We ran r2SCAN on HSE06 geometries on a nearest-neighbor V_Hf–V_O pair in hafnium oxide (HfO₂) (space group Pca2₁, no. 29) (charge -3, spin 1/2, on the O site with 3 Hf at a mean 2.10 Å, about C1 symmetry, nucleus: O with 4 Hf at 2.12 to 2.24 Å, 2.24 Å from the atom with the most spin) (remark: the electron may be partly the host's own; in a test radical the isotropic part was over 25% off the all-electron value) and found that its isotropic part of the ¹⁷O hyperfine tensor is -16.4 MHz and its ¹⁷O anisotropic HFCC A_aniso (A∥ = A_iso + 2A_aniso) is -1.45 MHz.

When a Bᵢ center in α-quartz SiO₂ (space group P3₂21, no. 154) (charge +2, spin 1/2, about C1 symmetry, nucleus: O with 1 B at 1.54 Å and 2 Si at 1.71 to 1.76 Å, 1.54 Å from the atom with the most spin) is calculated with HSE06 (remark: this charge is never the stable one), the isotropic part of the ¹⁷O hyperfine tensor is -31.8 MHz, the ¹⁷O anisotropic HFCC A_aniso (A∥ = A_iso + 2A_aniso) is -6.07 MHz, the ¹⁷O NQCC is 6.44 MHz, the asymmetry parameter η is 0.28, the spin density integrated over the atom's Voronoi cell is 0.039 electrons and the PAW-sphere s spin population of the atom is 0.003 electrons.